{"compound": "Hf3ScC2Te2", "space_group": "P3m1", "method": "GGA-PBEsol", "electronic DOS in a window of about ±0.2 eV centered on the Fermi energy [states/eV per atom]": 0.304}
{"compound": "W3Ta2", "space_group": "I4/mmm", "method": "HSE", "electronic DOS in a window of about ±0.2 eV centered on the Fermi energy [states/eV per atom]": 0.463, "GH [GPa]": 100.2, "polycrystalline Young's modulus (Hill) [GPa]": 268.2, "elastic stiffness c11 [GPa]": 458.0, "elastic stiffness c12 [GPa]": 190.7, "elastic stiffness c13 [GPa]": 188.1, "lab value": "Ta0.4W0.6 (alloy, Im-3m): Young's modulus = 290 GPa (polycrystal, powder metallurgy, read from smoothed curve)"}
{"compound": "MoSrPO2", "space_group": "P4/mmm", "method": "GGA-PBEsol", "electronic DOS in a window of about ±0.2 eV centered on the Fermi energy [states/eV per atom]": 0.319}
{"compound": "VWCd2N4", "space_group": "P-6m2", "system": "with the lattice vectors of Cd2WMoN4", "method": "revTPSS", "electronic DOS in a window of about ±0.2 eV centered on the Fermi energy [states/eV per atom]": 0.293, "spin polarization near EF [%]": -61.22, "largest on-site spin moment [μ_B]": 0.698}
{"compound": "Co2V3", "space_group": "C2/c", "method": "HSE", "electronic DOS in a window of about ±0.2 eV centered on the Fermi energy [states/eV per atom]": 0.659}
{"compound": "Ni5Co", "space_group": "P4/mmm", "system": "biaxially strained by +1% in the (001) plane", "method": "HSE03", "electronic DOS in a window of about ±0.2 eV centered on the Fermi energy [states/eV per atom]": 0.484, "spin polarization near EF [%]": -58.90, "largest on-site spin moment [μ_B]": 2.143}
{"compound": "ZnRh2Fe", "space_group": "P4/mmm", "method": "GGA-PBEsol", "electronic DOS in a window of about ±0.2 eV centered on the Fermi energy [states/eV per atom]": 0.427, "average electron speed at the Fermi level [10⁵ m/s]": 4.177, "spin polarization near EF [%]": 31.44, "GH [GPa]": 87.49, "polycrystalline Young's modulus (Hill) [GPa]": 231.1, "elastic stiffness c11 [GPa]": 287.8}
{"compound": "Ti2WSi2C5", "space_group": "R3m", "system": "at 2.5 GPa", "method": "GGA-PBEsol", "electronic DOS in a window of about ±0.2 eV centered on the Fermi energy [states/eV per atom]": 0.331}
{"compound": "Ag7Cu", "space_group": "Cmmm", "method": "AM05", "electronic DOS in a window of about ±0.2 eV centered on the Fermi energy [states/eV per atom]": 0.246}
{"compound": "Al2O", "space_group": "I41/amd", "system": "on the lattice of Sc2O", "method": "HSE", "electronic DOS in a window of about ±0.2 eV centered on the Fermi energy [states/eV per atom]": 0.236}
{"compound": "SrPt2PbGe", "space_group": "P4/nmm", "method": "WC", "electronic DOS in a window of about ±0.2 eV centered on the Fermi energy [states/eV per atom]": 0.509}
{"compound": "MoRb2Br5I", "space_group": "I4mm", "method": "GGA-PBEsol", "electronic DOS in a window of about ±0.2 eV centered on the Fermi energy [states/eV per atom]": 0.580, "spin polarization near EF [%]": 100, "largest on-site spin moment [μ_B]": 1.600}
{"compound": "AlCo3", "space_group": "P4/mmm", "method": "DFT-LDA", "electronic DOS in a window of about ±0.2 eV centered on the Fermi energy [states/eV per atom]": 1.347, "spin polarization near EF [%]": -63.83, "largest on-site spin moment [μ_B]": 1.528}
{"compound": "AsS", "space_group": "C2/m", "method": "N12", "electronic DOS in a window of about ±0.2 eV centered on the Fermi energy [states/eV per atom]": 0.076}
{"compound": "Nb2PdS6", "space_group": "C2/m", "system": "ε_biax = +2.4% in the (010) plane, all other strains zero", "method": "r2SCAN+D3(BJ)", "electronic DOS in a window of about ±0.2 eV centered on the Fermi energy [states/eV per atom]": 0.143, "energy relative to the unstrained structure [meV atom⁻¹]": 8.367, "mean in-plane stress σ∥ (positive = tensile) [GPa]": 2.735}
{"compound": "GeSiC", "space_group": "Ima2", "system": "at 9 GPa", "method": "r2SCAN+rVV10", "electronic DOS in a window of about ±0.2 eV centered on the Fermi energy [states/eV per atom]": 0.330}
{"compound": "Pd6Se", "space_group": "R-3m", "system": "with the lattice vectors of Pd6Te", "method": "r²SCAN", "electronic DOS in a window of about ±0.2 eV centered on the Fermi energy [states/eV per atom]": 0.819}
{"compound": "InSc2CSn", "space_group": "P4/mmm", "method": "LAK", "electronic DOS in a window of about ±0.2 eV centered on the Fermi energy [states/eV per atom]": 0.365}
{"compound": "Ir3Co4", "space_group": "R3m", "system": "-1% uniaxial strain along [1-100]", "method": "HSEsol", "electronic DOS in a window of about ±0.2 eV centered on the Fermi energy [states/eV per atom]": 0.391, "spin polarization near EF [%]": -5.39, "largest on-site spin moment [μ_B]": 2.202}
{"compound": "PbPd5As", "space_group": "P4/mmm", "system": "ε_biax = -2.4% in the (001) plane, all other strains zero", "method": "GGA-PBEsol", "remark": "doubtful", "electronic DOS in a window of about ±0.2 eV centered on the Fermi energy [states/eV per atom]": 0.376, "energy relative to the unstrained structure [meV atom⁻¹]": 23.17}
{"compound": "Cu6TiY", "space_group": "Pmm2", "method": "r²SCAN", "electronic DOS in a window of about ±0.2 eV centered on the Fermi energy [states/eV per atom]": 0.598}
{"compound": "SnCd3Se3Te", "space_group": "Amm2", "system": "with the lattice vectors of Pb3SnSe3Te", "method": "GGA-PBEsol", "electronic DOS in a window of about ±0.2 eV centered on the Fermi energy [states/eV per atom]": 0.131}
{"compound": "Mn3SrO4", "space_group": "Cmmm", "method": "GGA-PBEsol", "electronic DOS in a window of about ±0.2 eV centered on the Fermi energy [states/eV per atom]": 0.409, "spin polarization near EF [%]": -33.26, "GH [GPa]": 56.66, "polycrystalline Young's modulus (Hill) [GPa]": 139.0, "largest on-site spin moment [μ_B]": 3.035, "Hill-averaged Poisson ratio": 0.227}
{"compound": "Pu", "space_group": "Fddd", "system": "+3.6% biaxial strain in the (010) plane", "method": "DFT-LDA", "electronic DOS in a window of about ±0.2 eV centered on the Fermi energy [states/eV per atom]": 2.193, "average electron speed at the Fermi level [10⁵ m/s]": 2.334}
{"compound": "VHfS3Te", "space_group": "P3m1", "system": "biaxially strained by +3% in the (0001) plane", "method": "r²SCAN", "electronic DOS in a window of about ±0.2 eV centered on the Fermi energy [states/eV per atom]": 0.371, "spin polarization near EF [%]": 80.94, "largest on-site spin moment [μ_B]": 1.551}
{"compound": "A15 Ta3Sb", "method": "LAK", "remark": "doubtful: the average over energy may be far from the value at the Fermi level itself, and can even change the other way", "electronic DOS in a window of about ±0.2 eV centered on the Fermi energy [states/eV per atom]": 0.333}
{"compound": "Cu3Ir", "space_group": "C2/m", "method": "GGA-PBEsol", "electronic DOS in a window of about ±0.2 eV centered on the Fermi energy [states/eV per atom]": 0.674, "average electron speed at the Fermi level [10⁵ m/s]": 3.917}
{"compound": "LiPt2", "space_group": "Fd-3m", "method": "DFT-LDA", "electronic DOS in a window of about ±0.2 eV centered on the Fermi energy [states/eV per atom]": 0.376}
{"compound": "AlNiCo", "space_group": "I4mm", "method": "LDA (VWN)", "electronic DOS in a window of about ±0.2 eV centered on the Fermi energy [states/eV per atom]": 1.414, "average electron speed at the Fermi level [10⁵ m/s]": 1.861, "spin polarization near EF [%]": -48.62, "largest on-site spin moment [μ_B]": 0.506}
{"compound": "FeYB", "space_group": "P4/nmm", "system": "at 8 GPa", "method": "r2SCAN+SOC", "electronic DOS in a window of about ±0.2 eV centered on the Fermi energy [states/eV per atom]": 0.681, "largest on-site spin moment [μ_B]": 1.235, "highest atom-resolved orbital moment mL in absolute value [μ_B]": 0.027}
{"compound": "CdCu2Sc3", "space_group": "P4/mmm", "method": "DFT-LDA", "electronic DOS in a window of about ±0.2 eV centered on the Fermi energy [states/eV per atom]": 0.785}
{"compound": "Al2SnNi4Y", "space_group": "R-3m", "method": "HSE", "electronic DOS in a window of about ±0.2 eV centered on the Fermi energy [states/eV per atom]": 0.471}